We ran HSE06 ΔSCF on r2SCAN+rVV10 geometries on a C atom (in C2F3O2; bonded to 2 O and C) of the adsorbed product of the step OH* + CF3COOH → O2CCF3* + H2O on hydroxylated monoclinic HfO2(-111), with 2.3 terminal OH and 2.3 bridging OH per nm² (coverage 0.76 per nm²) (remark: its lab check passed, but had no case like this; the product may have lower forms; less sure, as electrons probably drifted into a level that the hole pulls down) and found that its binding energy Eb of the carbon 1s level with respect to the vacuum level of the surface without adsorbates (calibrated to one measured line) is 294.62 eV.

We ran LDA on wurtzite Al0.83Sc0.17N with Lu on 12.5% of the cation sites (stress-free, one quasi-random Al34Sc8Lu6N48 cell, lowest unconstrained path found for polarization reversal in 48 formula units) (remark: not checked against measurements) and found that its ferroelectric switching barrier is 59.0 meV per formula unit.

When the gas-phase reaction HfCpCl3 + cyclo[OSiH2OSiH2] → Hf(OSiH2OSiH2Cl)CpCl2 (second reactant: a molecular model of a siloxane ring of two Si; surface modeled: silica) is calculated with r2SCAN-D4//ωB97X-D3(BJ) (remark: not checked against measurements), the heat of reaction ΔH at 298 K is -128.0 kJ mol⁻¹.

When an O atom (bonded to 1 In and 2 Ga; 3.77 Å from the defect) at an O vacancy (charge +2; the missing O was bonded to 3 In and 1 Ga; nearest metals In at 2.1 Å, Ga at 2.3 Å, In at 2.5 Å, In at 3.0 Å and Ga at 3.3 Å) in amorphous InGaZnO4 is calculated with r²SCAN (remark: not checked against measurements; a learned potential made the glass; includes a lasting rearrangement of the glass; without the cell's charged background, about 0.2 eV higher per unit of positive charge; with the core hole its sign may differ), the initial-state contribution to the O 1s binding energy shift from the average over O atoms in the defect-free film is 0.26 eV and the initial-state oxygen 1s core-electron binding energy minus that of the same atom without the defect is 0.02 eV.